When the Al-N pair (AlZr–NO) in m-ZrO2 (charge +1, spin 1/2, on the O site with 3 Zr at a mean 2.09 Å, about C1 symmetry, nucleus: Al with 4 O at 1.79 to 2.08 Å and 1 N at 1.93 Å, part of the defect, 1.93 Å from the atom with the most spin) is calculated with r²SCAN on HSE06 geometries (remark: this charge is never the stable one; the isotropic part lacks core polarization), the isotropic component of the aluminum-27 hyperfine interaction is -30.2 MHz and the ²⁷Al anisotropic hyperfine constant b (A∥ = a + 2b) is 0.61 MHz.
We ran HSE06 (partly with r²SCAN force constants) + T-matrix and Boltzmann transport on a Na interstitial (Na_{i}) in bixbyite In2O3 (Ia-3) (charge +1, defect conc. 1E20 cm-3, w/o free-carrier scattering) (remark: the same calculation in r2SCAN missed its lab check on dopants that give free carriers; the defect's scattering is probably a little low) and found that its κ_lat at 300 K with defect-induced IFC changes alone (defect mass set to zero) is 11.7 W/(m K).
When an unsupported 6-cation-layer slab model of the (111) surface of cubic fluorite CeO2 (Fm-3m) (1×2 cell, bare, 2 Gd_Ce + 1 V_O per 102 Å² cell, dopants in the second cation layer) is calculated with one-shot HSE06 on r²SCAN+rVV10 orbitals and geometries (remark: the same calculation in r2SCAN+rVV10 missed its lab check), the E_seg vs. mid-film position (negative = favourable) is -0.236 eV per Gd.
We ran PBEsol on r²SCAN+rVV10 geometries on a 6-cation-layer (01-11) free-standing slab of La2O3 in the hexagonal P-3m1 phase (8 H2O adsorbed per side per 55 Å², (2×1) surface unit cell, indices of the 3.9 × 3.9 × 6.1 Å bulk cell) (remark: the same calculation in r2SCAN+rVV10 missed its lab check) and found that its specific surface energy (mean of both faces, relative to the crystal and free H2O at 0 K) is -1.41 J/m^2 and its adsorption energy per H2O relative to the bare film (negative if favorable) is -0.908 eV.